Computed values

We ran transition-state theory on optB88-vdW//r2SCAN+rVV10 on (dimethylamino)trimethylsilane adsorbed on Si(110) slab with one H adsorbed on each Si atom of the top layer (1.25 nm² periodic slab, gas held at 10 Pa) (remark: not checked against measurements) and found that its log10(equilibrium coverage) of the molecularly adsorbed species at 250 °C, as a fraction of sites and with reactions neglected is -7.7. When the polar Pca2₁ phase of ZrO₂ with 6.25 cat.% Al and compensating vacancies on 1.56% of O sites (coherent with the (001) plane of the polar phase at -2% biaxial strain, in its own most stable orientation, one SQS supercell (Zr₃₀Al₂O₆₃)) is calculated with r²SCAN (remark: not checked against measurements), the relative energy with respect to the ferroelectric Pca2_1 film is -16.1 meV per formula unit. When adsorbed NH₂ on the (111) surface of rhodium (in-plane cell area 1.01 nm²) is calculated with rev-vdW-DF2 (remark: the surface itself rearranges; at best metastable in rev-vdW-DF2; a forced packing, past saturation; lies above a mixture of thinner and denser layers in rev-vdW-DF2), the integral formation energy per adsorbate at 13.9 nm⁻², NH₃(g)/H₂(g) references is 0.50 eV. When the etch step (*N)Si(OH)3 + H2O(g) → *NH + Si(OH)4(g) (H2O breaking the last Si-N back bond; once the site has reacted with 2 H2O) on β-phase Si₃N₄(0001) with mixed surface termination, 6.0 NH₂ plus 6.0 NH per nm² (surface area of 1.50 nm² per cell) is calculated with ωB97M-V//r2SCAN+rVV10 (remark: not checked against measurements), the adsorption energy before reaction (negative if bound) is -0.54 eV, the ΔE_r from isolated reactants to desorbed products is -0.06 eV, the final-state energy before desorption, relative to the separated reactants is -1.25 eV and the E_des(product) is 1.19 eV. We ran rev-vdW-DF2 on Sb_2 cluster on monolayer WSe₂ (prior to any reaction with the substrate) (remark: the same calculation in r2SCAN+rVV10 missed its lab check) and found that its energy of the heaped or upright form less the flat-lying form is 0.07 eV. We ran PBEsol ΔSCF on r2SCAN+rVV10 geometries on a surface Ir atom (bonded to 9 Ir, and to Sn of the adsorbate; 0.1 Å above the adsorbate-free surface's top heavy atom) beside reacted Sn(NMe2)4 (split into C6H18N3Sn (on Ir) and C2H6N (on Ir)) on bare Ir(111) (coverage 0.98 per nm²) (remark: its lab check passed, but had no case like this; other products may be lower) and found that its Fermi-referenced Ir 4f7/2 XPS binding energy calibrated to a single measured peak is 60.52 eV and its Ir 4f7/2 relative binding energy (substrate line set to zero) is -0.29 eV. When oxygen interstitial (O_i) in amorphous In-Zn oxide with In:Zn = 1:3 (at a site where it rests at charge 0 as a peroxide ion, with O bonded to Zn at 1.98 Å, In at 2.18 Å, and O bonded to Zn at 1.94 Å, Zn at 2.08 Å, In at 2.27 Å) is calculated with HSE06 (remark: a learned potential made the glass; not checked against measurements, and a related check on crystals missed; a single hole may be bound too weakly; one site in one model; includes a lasting rearrangement of the glass), the effective electron correlation energy (U) is -0.78 eV. We ran detailed balance with unit sticking on optB88-vdW//rev-vdW-DF2 on SiH3Cl adsorbed on Si-terminated NbSi2(10-12) (remark: the same calculation in rev-vdW-DF2 missed its lab check on binding energies; some starts fell apart, so it may be short-lived) and found that its desorption rate constant at 200 °C, log10(k/s⁻¹) is 7.9, its desorption rate constant at 300 °C, log10(k/s⁻¹) is 9.4 and its desorption rate constant at 400 °C, log10(k/s⁻¹) is 10.4. We ran LAK on r2SCAN geometries on an O atom (neighbours Zn at 2.05 Å (which has 4 O), In at 2.11 Å (4 O), Zn at 2.14 Å (5 O), Zn at 2.14 Å (5 O); 2.36 Å from the defect) at an O vacancy holding one H (charge -1; as H on metal; the missing O was bonded to 3 In and 1 Zn; nearest metals In at 1.7 Å, In at 2.3 Å, In at 2.5 Å, In at 2.5 Å and Zn at 3.5 Å) in amorphous InZnO_x (In/Zn = 1/1) (remark: such values missed their lab check; a learned potential made the glass; it may ionize in a larger cell; metals trap two of the electrons, and in HSE06 such forms are almost never as stable as charge +1) and found that its ¹⁷O quadrupole coupling constant (C_Q) is -3.12 MHz and its η (EFG) is 0.75. We ran rev-vdW-DF2 on P/Mo₃Si(110) adlayer system with atomic P on the Si termination (in-plane cell area 1.35 nm²) and found that its work function at a coverage of 13.3 per nm² is 4.92 eV, its q_Bader per adsorbate (average, 13.3 nm⁻²) is -0.41 e, its work function at a coverage of 14.8 per nm² is 4.84 eV and its q_Bader per adsorbate (average, 14.8 nm⁻²) is -0.37 e. We ran ωB97M-V/SMD//B3LYP-D4 on the first transition state in the aqueous cleavage of the Nb-N bond of NbO(OH)2-NHNbO(OH)2 (a cluster model of the oxidised surface of a nitride of Nb) by HF2⁻ (3 further explicit waters, etchant at 1 mol/L, a path on which the metal first binds the new group; at this point: Nb-F forms) and found that its bond order (Wiberg) of the Nb–N linkage to the departing fragment is 0.51, its partial charge on the central Nb from IAO population analysis is 1.77 e, its intrinsic atomic orbital (IAO) charge of the departing nitrogen is -0.97 e and its WBI(Nb–F, forming) is 0.04. When an indium-on-germanium substitution in zinc-blende Ge₀.₅Si₀.₅ (ordered host, defect in charge state -1) is calculated with HSE06 (partly with r2SCAN force constants) + T-matrix (remark: not checked against measurements; the real, disordered material conducts heat much less well), the resonance frequency for phonon scattering is 2.3 THz. When ZB AlN containing 16.7% calcium and 8.33% tantalum (cation basis) (unstressed, disorder represented by a single Al₃₆Ca₈Ta₄N₄₈ quasirandom cell) is calculated with r²SCAN (remark: not checked against measurements), the ΔE relative to wurtzite is 116.6 meV per formula unit. When interstitial Ti in Cu2O (space group Pn-3m) (with the pure elements as reservoirs) is calculated with r2SCAN with HSE06 band edges (remark: a lower state may be missing; not checked against measurements), the defect formation energy at mid-gap is 0.47 eV and the thermodynamically stable charge state at E_F = E_VBM + E_g/2 is 2 e. We ran B2GP-PLYP-D3(BJ)//ωB97X-D3(BJ) on the gas-phase dissociative electron attachment e⁻ + MoCpH(CO) → MoH(CO) + Cp⁻ (remark: not checked against measurements) and found that its thermodynamic energy threshold E_thr at 0 K is 2.61 eV. We ran ωB97M-V//ωB97X-D3(BJ) on the gas-phase dissociation Mo(CF3)Cl5⁺ (rearranged) → MoCl5 + CF3⁺ (remark: not checked against measurements) and found that its ΔE_diss(0 K) is 2.27 eV.